{"formula": "AlK3P2", "sg": "P-1", "case": "Ni on the Al site, site multiplicity 2, Wyckoff letter i, coordinates 0.35, 0.22, 0.57", "xc": "r2SCAN+rVV10 with HSE06 band edges", "remark": "further charges may be stable", "acceptor level (1-/0) above Ev [eV]": 0.50, "acceptor level (1-/0) below Ec [eV]": 0.91}
{"formula": "BaZnC2N4", "sg": "Pbca", "case": "(010) surface plane, ZnN2 termination above C, from the bulk band edges", "xc": "hybrid DFT (HSE06)", "IP [eV]": 6.19}
{"formula": "ilmenite-type VCuO3", "sg": "R-3", "case": "Cu interstitial", "xc": "r2SCAN with HSE06 band edges", "spectral width of the emission at T = 300 K (h⁺ capture, initial q = 0) [eV]": 0.27}
{"formula": "Ga2Sr3O6", "sg": "I4/mmm", "case": "Sr-on-Ga antisite defect, Δμ at the growth limit of lowest defect ΔHf", "xc": "r2SCAN with HSE06 band edges", "defect formation energy at mid-gap [eV]": 2.17}
{"formula": "V4SrO10", "sg": "P-1", "xc": "r2SCAN+U", "mean atomic volume [A^3/atom]": 12.8}
{"formula": "Hf6N5", "sg": "C2/m", "case": "(131) surface plane, Hf6N5 termination above Hf6N5", "xc": "DFT (r2SCAN)", "vertical relaxation of surface hafnium (negative towards the centre of the slab) [Å]": -0.10, "vertical relaxation of surface nitrogen (negative towards the centre of the slab) [Å]": 0.09}
{"formula": "Mg2SiSe4", "sg": "Pnma", "case": "Mg on Si's site, in the growth that favours it most", "xc": "r2SCAN with HSE06 band edges", "E_form at the VBM (q = +2) [eV]": 0.98, "E_form at the VBM (q = +1) [eV]": 1.88, "E_form at the VBM (q = 0) [eV]": 2.29, "E_form at the VBM (q = -1) [eV]": 2.96, "E_form at the VBM (q = -2) [eV]": 3.99}
{"formula": "NbGaO4", "sg": "C2/m", "case": "F on the O site, site multiplicity 4, Wyckoff letter i, coordinates 0.14, 0, 0.02", "xc": "hybrid DFT (HSE06)", "remark": "further charges may be stable", "donor level (0/1+) above Ev [eV]": 4.00, "donor level (0/1+) below Ec [eV]": 1.12}